Simulation summary

r²SCAN+rVV10 run on La5BiS9 (Cmc21, no. 36) finished: calculated band gap = 1.16 eV
DFT-HSE06 run on calcium ferrite-type MgAl2O4 (Pnma) finished: calculated band gap = 7.24 eV